compound	symmetry	system	theory	remark	formation energy from the elements [eV/atom]	observed
TiNb2Si2	P4/mbm	-	RPA@r²SCAN	-	-0.8	-
NiAu2In3	P3m1, #156	-	DFT-PBEsol	-	0.0	-
CaLaLiSSe2	Cmcm, #63	-	WC	-	-1.9	-
Cr3Si	Fm-3m	-	DFT-PBEsol	-	-0.2	Cr3Si (Pm-3n): formation enthalpy = -33 kcal/mol (298 K)
Rb2AgAuH6	I4/mmm, #139	-	DFT-r2SCAN	-	-0.2	-
AgSn2Sb3	Cm, #8	-	DFT-PBEsol	-	0.1	-
Rb3Na6SbAs2O12	I222, #23	-	SevenNet-0 (machine-learned potential)	-	-1.7	-
Zr2FeSi2	C2/m	-	MACE-MPA-0 (machine-learned potential)	-	-0.8	-
Na2TlPS4	I-42m, #121	-	DFT-PBEsol	-	-0.7	-
Te2BiAsCl2	Cm, #8	-	rVV10	-	-0.6	-
V2TaNbO8	Cmm2, #35	spins ferromagnetic	DFT-PBEsol	-	-2.7	-
ZnRhSi2	P4/nmm, #129	-	DFT-HSE06	-	-0.4	-
TiMo2TaS8	P-6m2, #187	-	DFT-r2SCAN	doubtful: it includes the strain energy of another functional's geometry	-1.1	-
Au2Pd3NiIn2	Amm2	-	DFT-r2SCAN	-	-0.3	-
LaPd3B	Pm-3m, #221	-	PET-OMat-S (machine-learned potential)	-	-0.6	-
Y3Cu4Ge4	Immm, #71	-	vdW-DF-cx	doubtful: it includes the strain energy of another functional's geometry	-0.7	-
Sr2ZrHfO6	Fm-3m, #225	-	DFT-PBEsol	-	-3.4	-
Ti2MnPt2CuAl2	P-4m2, #115	-	DFT-PBEsol	-	-0.7	-
Ba3MoO6	C2/m, #12	-	DFT (LDA)	doubtful: it includes the strain energy of another functional's geometry	-2.9	-
Fe5Ga	P4/mmm, #123	-	r²SCAN+rVV10	-	0.0	-
WPBi	I4/mmm	-	DFT (LDA)	doubtful: it includes the strain energy of another functional's geometry	-0.1	-
CoCu3Al	I4mm, #107	-	RPA@PBEsol	doubtful: it includes the strain energy of another functional's geometry	0.0	-
Fe4Co8In3Ga	Pm-3m, #221	-	r²SCAN-L	doubtful: it includes the strain energy of another functional's geometry	0.0	-
ZnRhCo2C	P4/mmm, #123	-	SevenNet-0 (machine-learned potential)	-	-0.1	-
MgRuIrSn	F-43m	-	optB88-vdW	-	-0.2	-
ZnSc2Se4	R3m	-	vdW-DF3-opt2	doubtful: it includes the strain energy of another functional's geometry	-1.3	-
Sn3ZrS3Se5	Cm, #8	-	r²SCAN+D3(BJ)	-	-0.8	-
Hg2Li2SrP2	R-3m	-	DFT (LDA)	-	-0.5	-
SnCd3SSe3	I4mm, #107	-	DFT-r2SCAN	-	-0.6	-
CaZrIrAl	F-43m, #216	-	MACE-MPA-0 (machine-learned potential)	-	-0.4	-
Ta5WV4	P4/mmm, #123	-	DFT-PBEsol	-	0.0	-
Zr3Nb3N4O6	Amm2, #38	-	MS-B86bl	doubtful: it includes the strain energy of another functional's geometry	-2.1	-